| Crystal | Symmetry | System | Functional | Remark | Result |
|---|---|---|---|---|---|
| bare RuAl(110) surface | - | surface Ru atom (bonded to 6 Al and 4 Ru, and to Cl of the adsorbate; 0.1 Å above the adsorbate-free surface's top heavy atom) beside reacted HCl (split into Cl (on Al and Ru) and H (on Ru)), surface coverage 1.00 nm⁻² | r²SCAN ΔSCF on r²SCAN+rVV10 geometries | its lab check passed, but had no case like this; its calibration, in a metal, may not carry over; other products may be lower | core-level Ru 3d5/2 binding energy (from the Fermi level, calibrated to one measured line) 278.67 eV |
| Ti2N | P42/mnm | C(i) center, most stable site, C takes a site of N and pushes that atom out, C next to 6 Ti, host N displaced off the lattice sites, C taken from diamond | r2SCAN | not checked against measurements; the lowest interstitial has a host atom off its site, which may take a high barrier to reach; in the undisturbed crystal it would dissolve less, bind to vacancies much more strongly and perhaps move faster | solution energy (without zero-point energy) -0.58 eV |
| wz-GaN with a cation-site B concentration of 4.17% | - | (0001) growth plane, +3% biaxial strain, disorder represented by a single quasi-random Ga46B2N48 supercell | LDA | not checked against measurements | longitudinal sound speed along c at open circuit 7.89 km/s |
| amorphous InGaZnO4 of low density (5.53 g/cm³) | - | Ga atom (bonded to 5 O at 1.86 to 2.07 Å), defect-free, quenched sample 5 | LAK on r²SCAN geometries | such values missed their lab check; a learned potential made the glass | quadrupole coupling C_Q of ⁷¹Ga -19.3 MHz |
| gas-phase reaction [ZnPh2]2 → 2 ZnPh2 | - | - | a collision-limit estimate on PBE0-D3(BJ) | not checked against measurements; the dimer is a loose pair; at the collision or kT/h limit | log10 of an upper bound on the high-pressure rate constant in s⁻¹ (200 °C) 13.0 |
| the gas-phase dissociative ionization e⁻ + GaH2(NEt2) → GaH(NEt2) + H⁺ + 2 e⁻ | - | - | r²SCAN-D4//ωB97X-D3(BJ) | not checked against measurements | thermochemical threshold energy at 0 K 16.95 eV |
| non-crystalline In–Ga–Zn oxide with [In]:[Ga]:[Zn] = 1:2:1 | - | O atom (bonded to 1 Ga and 2 Zn; 2.57 Å from the defect) at interstitial H (charge +1; as a hydroxyl; nearest metals Ga at 2.4 Å, Ga at 2.4 Å, Zn at 2.4 Å, Ga at 2.7 Å and Zn at 2.8 Å) | r2SCAN | not checked against measurements; a learned potential made the glass; without the cell's charged background, about 0.2 eV higher per unit of positive charge; with the core hole its sign may differ | initial-state O 1s binding-energy shift (relative to its element's mean in the defect-free film) 0.04 eV; initial-state O 1s binding-energy shift (relative to the same atom without the defect) 0.17 eV |
| the reaction MoHF4* → MoF4* + H* on Mo(110) | - | - | harmonic transition-state theory on rev-vdW-DF2 | this method missed its lab check on barriers | log10 of the forward rate constant in s⁻¹ (200 °C) 12.2; log10 of the forward rate constant in s⁻¹ (300 °C) 12.2; log10 of the forward rate constant in s⁻¹ (400 °C) 12.3; log10 of the backward rate constant in s⁻¹ (300 °C, per site at unit coverages) 7.6 |
| Ir(111), with a quarter layer of O in fcc hollows (2×2), after adsorbing 7.9 Cl per nm² | - | removal of one surface atom as IrCl3(g), surface area of 1.02 nm² per cell | rev-vdW-DF2//r²SCAN+rVV10 | not checked against measurements; an upper bound | removal energy (at the easiest site found, with any ligands taken from the surface) 3.67 eV |
| amorphous In-Ga-Zn oxide (In:Ga:Zn = 3:1:1) | - | O atom (bonded to 4 In at 2.12 to 2.37 Å), defect-free, quenched sample 1 | r²SCAN with semicore states | such values missed their lab check; a learned potential made the glass | quadrupole coupling C_Q of ¹⁷O -2.71 MHz |
| SrTiO3 perovskite | - | (111) film, -1% epitaxial strain, P1 structure | PBEsol | not checked against measurements; its symmetry isn't settled | lowest zone-center optical phonon (20-atom cell, no LO-TO splitting) 26 cm-1; highest zone-center optical phonon (20-atom cell, no LO-TO splitting) 832 cm-1 |
| EtCOOH adsorbed on amorphous Si2N2O with 1.7 NH2, 3.4 OH and 3.4 NH per nm² | - | coverage 0.85 × 10¹⁴ cm⁻², molecular state | rev-vdW-DF2//r²SCAN+rVV10 | not checked against measurements; one small patch, and a learned potential made the glass; the surface is metastable, as it has a lower form | adsorption energy (negative if bound) -0.90 eV |